{"formula": "w-BN", "sg": "#186", "xc": "PBE", "theoretical VBM–CBM gap [eV]": 5.18, "experiment": "BN (hexagonal, P63/mmc): band gap 6.5 eV (approximate)"}